DFT results

According to optB88-vdW on rev-vdW-DF2 geometries, an ordered monolayer of the carboxylic acid C9H18O2 (R-COOH → RCOO* + H*, R = octyl, H* on a surface anion) on bare (10-10)-oriented GaN surface (2.43 × 10¹⁴ molecules/cm², 2 per cell) (remark: this kind of calculation missed its lab check; such changes were mostly too negative) has a change in work function on coating (the step in the vacuum level, with no band bending) of -1.17 eV.

At the PBEsol ΔSCF on r2SCAN+rVV10 geometries level, a C atom (in a molecule with no bond to the surface; bonded to 3 H and C; one of 2 alike) of intact adsorbed 3-hexyne on α-cristobalite SiO2(101) surface with 2.4 OSi(CH3)3 and 2.4 OH groups per nm² (adsorbed at a surface density of 0.61 × 10¹⁴ per cm²) (remark: its lab check passed, but had no case like this; one of several forms of this termination; at best metastable, as a reacted form is lower) shows a core-level C 1s binding energy (from the vacuum level of the adsorbate-free surface, calibrated to one measured line) of 289.46 eV.

According to r2SCAN+rVV10//rev-vdW-DF2, the reaction OH* → H* + O* on Ni-terminated δ-Ni2Si(100) (axes b < a < c) precovered with 13.4 Si per nm² (slab area 1.05 × 10⁻¹⁴ cm² per cell) (remark: the same calculation in rev-vdW-DF2 missed its lab check on clean surfaces' barriers; the barrier may be too high, as the path starts above the reactants' lowest state) has an energy of the transition state less that on the clean surface, both relative to the gas of -1.08 eV.

At the r2SCAN on HSE06 geometries level, Lu on Hf's site next to S on O's site in monoclinic HfO2 (P21/c) (charge 0, spin 1/2, on the O site with 3 Hf at a mean 2.08 Å, about C1 symmetry, nucleus: Lu with 6 O at 2.14 to 2.31 Å and 1 S at 2.89 Å, part of the defect, 2.89 Å from the atom with the most spin) (remark: this charge is never the stable one; the isotropic part lacks core polarization) shows an isotropic ¹⁷⁵Lu hyperfine coupling a of 25.8 MHz and an axial ¹⁷⁵Lu hyperfine coupling b (A∥ = a + 2b) of 9.22 MHz.